Calculated properties

Task: estimate the r2SCAN's bands with HSE06's correction to the gap (with spin-orbit coupling) result for the rubidium copper magnesium selenide RbCuMgSe$_2$ in I$\bar{4}$m2, tetragonal (temperature: 300, carriers: holes, doping: 19).
Answer: theoretical band-gap energy (incl. SOC) 2.42 eV